Computed values

HSE gives N on O's site near the interface of amorphous Al2O3 on amorphous In3GaZn2O8 (2.4 Å into the amorphous In3GaZn2O8 from interface 1, at a site bonded to 2 Ga + 1 Zn) (remark: one site in one model; shallow levels aren't counted; includes a wider rearrangement of the stack; a more oxidized form may be more stable; its depth differs with its charge) a stable charge with the Fermi level at the VBM of amorphous In3GaZn2O8 of 5 e and a stable charge with the Fermi level at the CBM of amorphous In3GaZn2O8 of -1 e.